Task: estimate the r²SCAN+rVV10 result for La6SbAs2Te3 (#12).
Answer: elastic modulus c44 67.0 GPa, elastic modulus c55 28.5 GPa, elastic modulus c66 23.7 GPa, elastic modulus c15 20.3 GPa, elastic modulus c25 -11.0 GPa and elastic modulus c35 -8.3 GPa

Task: estimate the r²SCAN result for Ca2HfTiAs4 (#10).
Answer: elastic modulus c46 20.9 GPa

Q: What does r²SCAN+U give for CuNi2O4 (Fd-3m)?
A: The elastic modulus c11 is 203 GPa, the elastic modulus c12 is 179 GPa and the elastic modulus c44 is 60.5 GPa.

Q: What does r²SCAN+U+rVV10 give for Tl2MnF5·H2O (#63)?
A: The elastic modulus c11 is 37.2 GPa, the elastic modulus c12 is 27.4 GPa, the elastic modulus c13 is 23.2 GPa, the elastic modulus c22 is 43.3 GPa, the elastic modulus c23 is 32.3 GPa and the elastic modulus c33 is 93.9 GPa.

Q: What does r²SCAN give for Zn7Ga5 (#12)?
A: The elastic modulus c46 is -0.7 GPa.

Task: estimate the r²SCAN result for YPd4Al3 (R-3m).
Answer: elastic modulus c11 227 GPa, elastic modulus c12 97.8 GPa, elastic modulus c13 90.1 GPa, elastic modulus c33 133 GPa, elastic modulus c44 52.8 GPa and elastic modulus c14 -5.8 GPa

Q: What does r²SCAN give for Fe2SbSe3 (#6)?
A: The elastic modulus c46 is 4.3 GPa.

Q: What does r²SCAN give for Y2Pt6Ga (#12)?
A: The elastic modulus c11 is 279 GPa, the elastic modulus c12 is 124 GPa, the elastic modulus c13 is 117 GPa, the elastic modulus c22 is 285 GPa, the elastic modulus c23 is 134 GPa and the elastic modulus c33 is 228 GPa.

Q: What does r²SCAN give for CuAu2Sn4 (#12)?
A: The elastic modulus c11 is 121 GPa, the elastic modulus c12 is 58.7 GPa, the elastic modulus c13 is 38.0 GPa, the elastic modulus c22 is 103 GPa, the elastic modulus c23 is 51.4 GPa and the elastic modulus c33 is 147 GPa.

Q: What does r²SCAN give for NaCaSiO3(OH) (P21)?
A: The elastic modulus c44 is 51.6 GPa, the elastic modulus c55 is 57.3 GPa, the elastic modulus c66 is 54.3 GPa, the elastic modulus c15 is -0.6 GPa, the elastic modulus c25 is 8.9 GPa and the elastic modulus c35 is 12.4 GPa.

Task: estimate the r²SCAN result for PtAu2Sn8 (#12).
Answer: elastic modulus c46 4.2 GPa

Q: What does r²SCAN+rVV10 give for S (#9) (remark: elastically unstable)?
A: The elastic modulus c11 is 10.4 GPa, the elastic modulus c12 is 6.9 GPa, the elastic modulus c13 is 7.9 GPa, the elastic modulus c22 is 7.0 GPa, the elastic modulus c23 is 3.7 GPa and the elastic modulus c33 is 27.2 GPa.

Q: What does r²SCAN give for La5Fe2 (C2/c)?
A: The elastic modulus c44 is 15.2 GPa, the elastic modulus c55 is 12.7 GPa, the elastic modulus c66 is 9.0 GPa, the elastic modulus c15 is 5.0 GPa, the elastic modulus c25 is 1.2 GPa and the elastic modulus c35 is 0.1 GPa.

Q: What does r²SCAN+rVV10 give for C12H38B4N2O6 (P-1)?
A: The elastic modulus c44 is 6.1 GPa, the elastic modulus c55 is 7.7 GPa, the elastic modulus c66 is 3.5 GPa, the elastic modulus c14 is -0.2 GPa, the elastic modulus c15 is -1.5 GPa and the elastic modulus c16 is -0.4 GPa.

Q: What does r²SCAN give for NdP3O9 (#20)?
A: The elastic modulus c11 is 177 GPa, the elastic modulus c12 is 70.2 GPa, the elastic modulus c13 is 30.2 GPa, the elastic modulus c22 is 161 GPa, the elastic modulus c23 is 13.2 GPa and the elastic modulus c33 is 135 GPa.

Task: estimate the r²SCAN result for Gd4TiO4Se4 (#12).
Answer: elastic modulus c11 117 GPa, elastic modulus c12 45.9 GPa, elastic modulus c13 52.7 GPa, elastic modulus c22 177 GPa, elastic modulus c23 40.0 GPa and elastic modulus c33 143 GPa

Q: What does r²SCAN give for Zn3Rh3O8 (#166)?
A: The elastic modulus c11 is 302 GPa, the elastic modulus c12 is 158 GPa, the elastic modulus c13 is 137 GPa, the elastic modulus c33 is 250 GPa, the elastic modulus c44 is 49.8 GPa and the elastic modulus c14 is 7.7 GPa.

Q: What does r²SCAN+rVV10 give for AsSe2 (#5)?
A: The elastic modulus c46 is -3.7 GPa.

Task: estimate the r²SCAN+rVV10 result for C8H5N5 (#2).
Answer: elastic modulus c24 -2.8 GPa, elastic modulus c25 0.0 GPa, elastic modulus c26 -6.3 GPa, elastic modulus c34 -1.9 GPa, elastic modulus c35 0.0 GPa and elastic modulus c36 2.5 GPa

Task: estimate the r²SCAN result for Sr2CuZn2P3 (#194).
Answer: elastic modulus c11 153 GPa, elastic modulus c12 35.3 GPa, elastic modulus c13 34.8 GPa, elastic modulus c33 125 GPa and elastic modulus c44 40.6 GPa

Task: estimate the r²SCAN+rVV10 result for (H3O)Na3(UO2)2(SeO3)4·H2O (P-1).
Answer: elastic modulus c45 -3.1 GPa, elastic modulus c46 -1.6 GPa and elastic modulus c56 -0.5 GPa

Task: estimate the r²SCAN result for Zr2TiNi4As4 (#6).
Answer: elastic modulus c46 -0.4 GPa

Task: estimate the r²SCAN result for BaAgZnF6 (#5).
Answer: elastic modulus c46 -7.2 GPa

Task: estimate the r²SCAN result for Y2FeRhGa4 (Amm2).
Answer: elastic modulus c44 32.0 GPa, elastic modulus c55 59.4 GPa and elastic modulus c66 77.2 GPa